Crystal & Space group & Method & Remark & E_form [eV/atom] \\
\hline
tetragonal TaAuF6 & P4_2/mcm, tetragonal & HSE06 & - & -2.63 \\
orthorhombic MnWV6 & Cmmm, orthorhombic & PET-OMat-S (machine-learned potential) & - & -0.08 \\
tetragonal GaPt2Zr & P4_2/mmc, tetragonal & PBEsol & - & -0.79 \\
tetragonal SnIr2LaSi & I4mm, tetragonal & PET-OMat-S (machine-learned potential) & - & -0.80 \\
Cu2PtAl3 & P4/mmm & r2SCAN & - & -0.48 \\
tetragonal VCu2NaTe4 & P-42m, tetragonal & MACE-MPA-0 (machine-learned potential) & - & -0.38 \\
hexagonal Pt5Sc & P6/mmm, hexagonal & PBEsol & - & -0.47 \\
tetragonal CdPbTe2 & P4/mmm, tetragonal & vdW-DF-C09 & doubtful: it includes the strain energy of another functional's geometry & -0.08 \\